Simulation summary

gas-phase reaction Si(CH3)3(OCH3) + Si(NH2)4 → Si(CH3)3(NHSi(NH2)3) + CH3OH, second reactant: a molecular model of an amino group; surface modeled: silicon nitride / r²SCAN-D4//ωB97X-D3(BJ) (remark: not checked against measurements) / ΔH_r(T = 298 K): 38.5 kJ mol⁻¹
abstraction reaction MoOCl3 + CH3 → MoOCl2 + CH3Cl in the gas phase / r²SCAN-D4//ωB97X-D3(BJ) (remark: the same calculation in ωB97M-V missed its lab check on transition metals' reaction enthalpies) / ΔH_r(T = 298 K): 10.6 kJ mol⁻¹
gas-phase reaction Al(CH3CH(CH2)CH3)2Cl → AlCl + CH3CH(CH3)CH2CH2CH(CH3)CH3 / RPBE//PBE0-D3(BJ) (remark: not checked against measurements) / ΔH_r(T = 298 K): 70.5 kJ mol⁻¹
gas-phase reaction between MoOCl3 and SiCl2 yielding the insertion product MoO(SiCl3)Cl2 / PBE0-D3(BJ)//ωB97X-D3(BJ) (remark: the same calculation in ωB97M-V missed its lab check on transition metals' reaction enthalpies) / ΔH_r(T = 298 K): -185.1 kJ mol⁻¹
gas-phase reaction BEtCl2 → BHCl2 + C2H4 / PBE0-D3(BJ) (remark: not checked against measurements) / 298 K reaction enthalpy: 160.4 kJ mol⁻¹ / ΔS(298 K, 1 bar) for the reaction: 148 J/(mol K)
gas-phase reaction WBr5 + H2 → WHBr4 + HBr / ωB97M(2)//PBE0-D3(BJ) (remark: not checked against measurements; spin-orbit coupling is treated only roughly) / 298 K reaction enthalpy: 82.6 kJ mol⁻¹
gas-phase reaction Al(C2H5)2I → Al(C2H5)(CH2)I + CH3 / optB88-vdW//PBE0-D3(BJ) (remark: not checked against measurements) / ΔH_r(T = 298 K): 333.8 kJ mol⁻¹
gas-phase reaction SiCl(CH3)3 + Si(OH)(OSiH3)3 → Si(CH3)3(OSi(OSiH3)3) + HCl, second reactant: a molecular model of a lone silanol; surface modeled: silica / PBE0-D3(BJ)//ωB97X-D3(BJ) (remark: not checked against measurements) / ΔH_r(T = 298 K): -16.3 kJ mol⁻¹
gas-phase reaction of PtCl2(CO)2 with NH3 giving the oxidative-addition product PtH(NH2)Cl2(CO)2 / ωB97M-V//ωB97X-D3(BJ) (remark: this method missed its lab check on transition metals' reaction enthalpies) / ΔH_r(T = 298 K): 160.2 kJ mol⁻¹ / reaction Gibbs free energy (T = 100 °C, p = 1 bar): 212.2 kJ mol⁻¹ / reaction Gibbs free energy (T = 200 °C, p = 1 bar): 226.2 kJ mol⁻¹ / reaction Gibbs free energy (T = 300 °C, p = 1 bar): 240.1 kJ mol⁻¹ / reaction Gibbs free energy (T = 400 °C, p = 1 bar): 253.8 kJ mol⁻¹
gas-phase reaction CoCp(CO) + HOSiH2OSiH2OH → CoH(OSiH2OSiH2OH)Cp(CO), second reactant: a molecular model of a pair of neighbouring silanols; surface modeled: silica / r²SCAN-D4//ωB97X-D3(BJ) (remark: not checked against measurements) / ΔH_r(T = 298 K): -35.1 kJ mol⁻¹
gas-phase reaction Ir(iPr-amd)(chd) + H2 → IrH(chd) + HiPr-amd, chd: 1,3-cyclohexadiene, iPr-amd: N,N'-diisopropylacetamidinato / ωB97M-V//PBE0-D3(BJ) (remark: not checked against measurements) / 298 K reaction enthalpy: 154.2 kJ mol⁻¹ / ΔG (298 K, 1 bar): 130 kJ mol⁻¹ / ΔG (500 K, 1 bar): 111 kJ mol⁻¹ / ΔG (700 K, 1 bar): 93 kJ mol⁻¹
the gas-phase protolysis NbF5 + H2O2 → Nb(OOH)F4 + HF / r²SCAN-D4//ωB97X-D3(BJ) (remark: the same calculation in ωB97M-V missed its lab check on transition metals' reaction enthalpies) / ΔH_r(T = 298 K): 3.7 kJ mol⁻¹
gas-phase reaction Be(OEt)2 → BeH(OEt) + MeCHO / r²SCAN-D4//PBE0-D3(BJ) (remark: not checked against measurements) / 298 K reaction enthalpy: 201.0 kJ mol⁻¹
gas-phase reaction MoOBr → MoO + Br / ωB97M(2)//PBE0-D3(BJ) (remark: not checked against measurements) / ΔH_r(T = 298 K): 410.9 kJ mol⁻¹
gas-phase protolysis Ni(CH2CHCH2)Cp + HCOOH → Ni(HCOO)Cp + CH3CHCH2 / ωB97M-V//ωB97X-D3(BJ) (remark: this method missed its lab check on transition metals' reaction enthalpies) / ΔH_r(T = 298 K): -53.5 kJ mol⁻¹ / reaction Gibbs free energy (T = 100 °C, p = 1 bar): -69.0 kJ mol⁻¹ / reaction Gibbs free energy (T = 200 °C, p = 1 bar): -72.7 kJ mol⁻¹ / reaction Gibbs free energy (T = 300 °C, p = 1 bar): -76.3 kJ mol⁻¹ / reaction Gibbs free energy (T = 400 °C, p = 1 bar): -79.8 kJ mol⁻¹
gas-phase reaction Al(CH3CH(CH2)CH3)2Br → Al(CH3CH(CH2)CH3)(CH3CHCH2)Br + CH3 / CCSD(T)//PBE0-D3(BJ) (remark: not checked against measurements) / ΔH_r(T = 298 K): 325.6 kJ mol⁻¹
gas-phase reaction WOF → WO + F / r²SCAN+rVV10//PBE0-D3(BJ) (remark: spin-orbit coupling is treated only roughly; a ground state's spin is unsure) / ΔH_r(T = 298 K): 614.8 kJ mol⁻¹
the gas-phase reaction Al(CH3CH(CH3)O)(CH3)2 → Al(CH3)3 + CH3CHO / rev-vdW-DF2//PBE0-D3(BJ) (remark: not checked against measurements) / ΔH_r(T = 298 K): 171.4 kJ mol⁻¹
gas-phase reaction Si(NHEt)(NMe2)3 → SiH(NMe2)3 + HN=CHMe / CCSD(T)//PBE0-D3(BJ) (remark: not checked against measurements) / 298 K reaction enthalpy: 156.1 kJ mol⁻¹
gas-phase reaction IrCp(chd) + NH3 → Ir(NH2)(chd) + CpH, chd: 1,3-cyclohexadiene / r²SCAN-D4//PBE0-D3(BJ) (remark: not checked against measurements) / 298 K reaction enthalpy: 173.6 kJ mol⁻¹
gas-phase reaction SnCl3(StBu) → SnCl3(SH) + Me2C=CH2 / PBE0-D3(BJ) (remark: not checked against measurements) / 298 K reaction enthalpy: 91.9 kJ mol⁻¹ / ΔS(298 K, 1 bar) for the reaction: 193 J/(mol K)
the gas-phase reaction cyclo[CH(CH3)CH2CH2CH2CH2CH2] → cyclo[C(CH3)CH2CH2CH2CH2CH] + H2 / ωB97M(2)//PBE0-D3(BJ) (remark: not checked against measurements) / ΔH_r(T = 298 K): 118.3 kJ mol⁻¹
gas-phase reaction WOI4 → WOI3 + I / PBE0-D3(BJ) (remark: not checked against measurements) / ΔH_r(T = 298 K): 123.7 kJ mol⁻¹ / reaction entropy change, ΔS_r, at 298 K and 1 bar: 156 J/(mol K)
the gas-phase reaction HfCl4 + Si(NH2)4 → Hf(NHSi(NH2)3)Cl3 + HCl, second reactant: a molecular model of an amino group; surface modeled: silicon nitride / PBE0-D3(BJ)//ωB97X-D3(BJ) (remark: not checked against measurements; the pair has a much lower bound form, so the molecule may stay on the site instead; the new group bends back onto the metal, which a surface may not allow) / ΔH_r(T = 298 K): -4.8 kJ mol⁻¹